DFT results

compound	system	method	remark	adsorption energy before reaction (negative if bound) [eV]	reaction energy (from the separated reactants to the separated products) [eV]	reaction energy (from the separated reactants to the adsorbed products, before desorption) [eV]	desorption energy of the gaseous product [eV]
(101) face of α-cristobalite (SiO2) bearing 4.9 single silanols (≡Si–OH) per square nanometre	reaction O-Si(OH)(OEt)2* + H2O → O-Si(OH)2(OEt)* + EtOH (co-reactant's ligand exchange; following O-H* + Si(OEt)4 → O-Si(OEt)3* + EtOH and then O-Si(OEt)3* + H2O → O-Si(OH)(OEt)2* + EtOH; the grafted Si is bonded to one O of the surface), in-plane supercell area of 1.63 nm²	HSE06-D3(BJ)//r2SCAN+rVV10 with a ωB97M-V cluster correction	not checked against measurements	-0.75	0.31	-0.66	0.97